Task: estimate the r2SCAN+rVV10 result for Sn7TeI12 (R-3).
Answer: mass density 5.07 g/cm³, formation energy ΔE_cp relative to the most competing phases 19 meV/atom and atomization energy per atom 2.69 eV atom⁻¹